PBEsol on HSE06 geometries run on baddeleyite (zirconia), N-N pair (N_{O}–N_{O}), charge +1, spin 1/2, on the O site with 3 Zr at a mean 2.09 Å and the O site with 3 Zr at a mean 2.09 Å, about C1 symmetry, nucleus: Zr with 5 O at 2.10 to 2.19 Å and 2 N at 2.11 to 2.21 Å, 2.11 Å from the atom with the most spin (remark: the isotropic part lacks core polarization) finished: axial ⁹¹Zr hyperfine coupling b (A∥ = a + 2b) = -1.73 MHz
r2SCAN ΔSCF run on In-Zn-O in the amorphous phase (In:Zn at. ratio 1:2), Zn atom (neighbours O at 1.87, 1.95 and 2.14 Å; H at 1.57 Å; nearest metal Zn at 2.82 Å; 1.57 Å from the defect) at interstitial H (charge -1; as H on metal; nearest metals Zn at 1.6 Å, In at 1.9 Å, Zn at 2.1 Å, Zn at 2.6 Å and Zn at 3.2 Å) (remark: not checked against measurements; a learned potential made the glass; usually not the lowest form at this charge; without the cell's charged background, about 0.2 eV higher per unit of positive charge) finished: core-level Zn 2p binding-energy shift (relative to its element's mean in the defect-free film) = -0.01 eV
GGA-PBEsol run on cubic rhodium [Fm-3m], foreign Co atom on the (111) crystal face, unreconstructed, with the B step (close-packed, with a triangular microfacet), on the vicinal (332) surface with terraces 12.3 Å wide, one Co per 8.0 Å of step, with Co as an adatom on the terrace, in an fcc hollow finished: height above the unrelaxed terrace = 1.66 Å, shortest Co-Rh distance = 2.33 Å
rev-vdW-DF2 run on HCHO adsorbed on Ru(0001) precovered with 1.3 cod per nm², 1.59 nm² cell, cod: 1,5-cyclooctadiene finished: net Bader charge on the adsorbate = -0.68 e, work function change on adsorption = -0.02 eV, highest harmonic wavenumber of the adsorbate = 2932 cm-1
PBEsol ΔSCF on r2SCAN geometries run on β-gallium oxide [C2/m], N-Zn pair (N_{O}–Zn_{Ga}), charge 0, on the O site with 3 Ga at 1.84 to 1.94 Å and the Ga site with 4 O at 1.84 to 1.87 Å, atom: Zn with 3 O at 1.90 to 1.97 Å and 1 N at 2.00 Å, part of the defect (remark: such values missed their lab check, which had only other elements) finished: core-level Zn 2p binding-energy shift (relative to Zn on Ga's site at charge -1) = 0.58 eV
HSE06-D3(BJ)//r2SCAN+rVV10 run on GaN (11-20) surface, otherwise clean, reaction Cl* + H* → HCl(g) (recombinative desorption) at two bonded surface atoms (Ga-Cl and N-H), 1.14 nm² cell (remark: not checked against measurements; other bonds change too) finished: reaction energy (to the separated products) = 2.49 eV, reaction energy (to the adsorbed products, before desorption) = 2.03 eV, desorption energy of the gaseous product = 0.46 eV
a mean-field microkinetic model on optB88-vdW//rev-vdW-DF2 (worse than guessing on published processes) run on RuSi thermal ALD (RuH2(PF3)4/purge/SiH3Cl/purge) on RuSi(110) (CsCl-type, Ru/Si-terminated), doses: 10 Pa for 2 s then 100 Pa for 10 s, with 5 s purges (remark: this model missed its lab check; growth from the precursor alone may be false; saturation is unsure, as dense layers rebuild the surface; unlimited, CVD-like growth from an endless supply of gas, off the film's composition; not yet steady) finished: net Ru growth per cycle (200 °C) = 0.86 atoms/nm², net Si growth per cycle (200 °C) = 1.3 atoms/nm²
r2SCAN+rVV10 run on α-Al2O3(0001), hydroxylated, 15.3 bridging OH groups/nm², reaction O-H* + Cu(hfac)2 → O-Cu(hfac)* + Hhfac (first ligand exchange), 1.37 nm² cell (remark: not checked against measurements) finished: adsorption energy before reaction (negative if bound) = -2.02 eV, reaction energy (from the separated reactants to the separated products) = 0.29 eV, reaction energy (from the separated reactants to the separated products, at the best site found) = -0.13 eV, reaction energy (from the separated reactants to the adsorbed products, before desorption) = -0.87 eV, desorption energy of the gaseous product = 1.16 eV
ωB97X-D3(BJ) run on gaseous BMe2(acac)⁻, doublet, anion of: (acetylacetonato)dimethylborane finished: shortest B-C distance (center to ligand) = 1.623 Å, longest B-C distance (center to ligand) = 1.637 Å, B-O distance (center to ligand) = 1.524 Å, C-B-C angle = 114 degrees, smallest C-B-O angle = 108 degrees, largest C-B-O angle = 109 degrees
RPBE//r2SCAN+rVV10 run on bare GaAs (110) slab subjected to +3.0% in-plane strain, reaction PH3(g) → PH2* + H* (dissociative adsorption; PH2 goes to the Ga atom and H to the As atom) at two bonded surface atoms (bare Ga and bare As), 1.44 nm² cell (remark: r2SCAN+rVV10 missed its lab check on barriers) finished: activation barrier (from the adsorbed state) = 1.25 eV, transition-state energy (relative to the separated reactants) = 1.04 eV, reverse barrier = 1.10 eV
r²SCAN run on In-Ga-O in the amorphous phase (In:Ga at. ratio 1:1), O atom (bonded to 1 In and 2 Ga; 3.40 Å from the defect) at an O vacancy holding two H (charge 0; as two H on metals; the missing O was bonded to 3 In and 1 Ga; nearest metals In at 1.9 Å, In at 2.1 Å, Ga at 2.4 Å, In at 2.5 Å and In at 3.9 Å) (remark: such values missed their lab check; a learned potential made the glass) finished: quadrupole coupling C_Q of ¹⁷O = 5.49 MHz, field-gradient asymmetry η = 0.18
r²SCAN run on single layer of Al2Te3 adopting an α-In2Se3-type lattice, uniform polarization reversal at fixed lattice (remark: not checked against measurements) finished: switching barrier = 162.19 meV per 5-atom cell
CCSD(T)//ωB97X-D3(BJ) run on gas-phase dissociation Htriaz → (CH3)2CHNN + NHiPr, parent molecule: 1,3-diisopropyltriazene (remark: not checked against measurements) finished: bond dissociation energy at 0 K = 1.98 eV
r²SCAN run on B atom occupying an Mo site in amorphous MoN, mean over sites (remark: not checked against measurements; a learned potential made the glass; other atoms move most in some hops; some hops don't start from their lowest state; the glass settled further at some sites; sites were chosen for an easy hop of the host's atom) finished: barrier to hop into a neighbouring Mo vacancy = 0.69 eV
r2SCAN+rVV10 run on bare W(110), surface W atom (bonded to 10 W, and to O and C of the adsorbate; 0.1 Å above the adsorbate-free surface's top heavy atom; one of 3 alike) beside intact adsorbed W(CO)6, coverage 0.88 per nm² (remark: partly dissociated, with a bond stretched by over 18%; at best metastable, as a reacted form is lower) finished: shortest bond length W-W = 2.68 Å, longest bond length W-W = 3.34 Å, bond length W-O (to the adsorbate) = 2.10 Å, bond length W-C (to the adsorbate) = 2.29 Å
r²SCAN run on A-lanthanum oxide, Sr-vacancy pair (Sr_{La}–v_{O}), charge -1, on the O site with 6 La at 2.73 Å, atom: Sr with 6 O at 2.42 to 2.88 Å, part of the defect (remark: leaves out electrons in basins with no nucleus) finished: Bader charge of Sr (ground state) = 1.51 e
HSE06 on r2SCAN geometries run on Ga-Zn-O in the amorphous phase (Ga:Zn at. ratio 1:2), O atom (bonded to 1 Ga and 3 Zn; 3.16 Å from the defect) at an O vacancy (charge +2; the missing O was bonded to 1 Ga and 2 Zn; nearest metals Zn at 2.3 Å, Zn at 2.6 Å, Ga at 2.9 Å, Zn at 3.1 Å and Zn at 3.1 Å) (remark: such values missed their lab check; a learned potential made the glass) finished: quadrupole coupling C_Q of ¹⁷O = -3.50 MHz
ωB97M-V//r2SCAN+rVV10 run on β-ZrF4 (100) surface, reaction Zr* + 4 F* + PEt3(g) → Zr vacancy + ZrF4(PEt3)(g) at a top Zr atom (originally bonded to 6 F), 1.54 nm² cell (remark: not checked against measurements) finished: overall reaction energy per atom removed = 2.55 eV
PBEsol ΔSCF on r2SCAN geometries run on TaN(001)/m-HfO2(001)/TaN(001) stack, Hf atom (bonded to 4 O at 1.94 to 2.16 Å and 1 N at 2.02 Å; 2.0 Å from the defect's centre; 2.9 Å into the monoclinic HfO2(001) from the electrode's outer plane) at an O vacancy (2.0 Å into the monoclinic HfO2(001) from the electrode's outer plane) in a stack (remark: atoms' shifts narrowly missed their lab check; one small model of the interface; the stack has a lower, rebuilt form; atoms move off their sites; a final state screened by an electron from the metal, up to 1 eV under the poorly screened one; the oxide's binding energies are probably too high) finished: difference of the Hf 4f binding energy from that of gaseous HfF4 (the solid's counted from the Fermi level, and the gas's from the vacuum level) = -8.92 eV
r2SCAN+rVV10 run on polar orthorhombic (Pca21) ZrO2 with Ho on 12.5% of the cation sites and compensating vacancies on 3.12% of the O sites, stress-free, one quasi-random Zr28Ho4O62 cell (remark: not checked against measurements; a more distorted form of the stress-free polar phase is lower) finished: Hill bulk modulus = 208 GPa, Hill shear modulus = 91 GPa
harmonic transition-state theory on rev-vdW-DF2 run on the reaction Ni(Cp)* → Ni* + (Cp)* on Ni/Si-terminated NiSi(010) (axes b < a < c) (remark: this method missed its lab check on barriers) finished: log10 of the forward rate constant in s⁻¹ (200 °C) = 5.4, log10 of the forward rate constant in s⁻¹ (300 °C) = 6.7, log10 of the forward rate constant in s⁻¹ (400 °C) = 7.6, log10 of the backward rate constant in s⁻¹ (300 °C, per site at unit coverages) = 5.3
transition-state theory on PBEsol with r2SCAN+rVV10's prefactor run on one Cl adatom on unpassivated Si(100) with buckled Si–Si dimers in a p(2×2) arrangement (remark: the same calculation in r2SCAN+rVV10 missed its lab check on barriers) finished: rate per path of hopping in the second easiest direction (25 °C) = 6.6e-09 s⁻¹, rate per path of hopping in the second easiest direction (100 °C) = 0.00010 s⁻¹, rate per path of hopping in the second easiest direction (250 °C) = 6.0 s⁻¹, rate per path of hopping in the second easiest direction (400 °C) = 2700 s⁻¹
DD-PBE0 on r2SCAN geometries run on an extra Ti atom in amorphous Si4O5N2, charge +3, Fermi level at mid-gap, mean over cells' lowest sites (remark: not checked against measurements; a learned potential made the glass) finished: solution energy (against a free Ti atom) = -1.25 eV
LAK on r2SCAN geometries run on amorphous oxide with a metal composition of In:Ga:Zn = 1:4:1, Ga atom (bonded to 5 O at 1.87 to 2.07 Å), defect-free, quenched sample 4 (remark: such values missed their lab check; a learned potential made the glass) finished: quadrupole coupling C_Q of ⁷¹Ga = -19.0 MHz